Calculated properties

compound, symmetry, case, functional, result
hexagonal ZrTiGe, "P-62m, hexagonal", -, PBEsol, "near-Fermi-level density of states (DOS, window half-width ≈ 0.4 eV) 0.791 states/eV per atom; alloy formation enthalpy from the P-62m parent compounds Zr2Ge and Ti2Ge 154.4 meV per atom"
Ni3Ti-type TiPd3, -, "Au substitutional on Pd (site 1 of 2), 2.78% Au doping", PBEsol, "near-Fermi-level density of states (DOS, window half-width ≈ 0.4 eV) 0.541 states/eV per atom"
Hf4IrZn3, Pmmm, "neutral Zn-on-Hf antisite (next to 8 Zn), 32-atom cell", PBEsol, "near-Fermi-level density of states (DOS, window half-width ≈ 0.4 eV) 0.543 states/eV per atom"
tetragonal Pd2AuZn, "P4/mmm, tetragonal", "Hg substitutional on Au, 1/8 substitution", AM05, "near-Fermi-level density of states (DOS, window half-width ≈ 0.4 eV) 0.272 states/eV per atom"
tetragonal YPdZnGe2, "I-4m2, tetragonal", "Cu substitutional on Pd, 1/5 substitution", LDA, "near-Fermi-level density of states (DOS, window half-width ≈ 0.4 eV) 0.237 states/eV per atom"
monoclinic SrCa5Ag6, "P2/m, monoclinic", -, HSE12s, "near-Fermi-level density of states (DOS, window half-width ≈ 0.4 eV) 0.597 states/eV per atom"
tetragonal Co2HfSi2, "I4/mmm, tetragonal", -, r2SCAN+rVV10, "near-Fermi-level density of states (DOS, window half-width ≈ 0.4 eV) 0.465 states/eV per atom"
trigonal HfPtSe2Te2, "P-3m1, trigonal", -, HSE06, "near-Fermi-level density of states (DOS, window half-width ≈ 0.4 eV) 0.112 states/eV per atom"
tetragonal Sr2RuGaN, "P4/mmm, tetragonal", -, HSE06, "near-Fermi-level density of states (DOS, window half-width ≈ 0.4 eV) 0.398 states/eV per atom"
tetragonal Fe9Co2Pt, "P4/mmm, tetragonal", "neutral Co vacancy defect, 24-atom simulation cell", LDA, "near-Fermi-level density of states (DOS, window half-width ≈ 0.4 eV) 0.966 states/eV per atom; spin polarization near EF -21.36 %; net μ_spin per cell 52.11 μB; largest local spin magnetic moment μ_spin 2.679 μB"
orthorhombic Cu8GaSiGe, "Imm2, orthorhombic", -, OFR2, "near-Fermi-level density of states (DOS, window half-width ≈ 0.4 eV) 0.273 states/eV per atom"
orthorhombic In3GaTe4, "Pmmm, orthorhombic", "neutral interstitial Te, 32-atom simulation cell", r2SCAN, "near-Fermi-level density of states (DOS, window half-width ≈ 0.4 eV) 0.377 states/eV per atom"